Q: What does r2SCAN meta-GGA give for tetragonal silica (P4<sub>2</sub>/mnm) (rutile-type, pulled along [110] with all other stress components at zero)?
A: The d(Si–O) of the most stretched bond at tensile strain ε = 0% is 1.813 Å, the d(Si–O) of the most stretched bond at tensile strain ε = 1% is 1.835 Å and the d(Si–O) of the most stretched bond at tensile strain ε = 2.5% is 1.870 Å.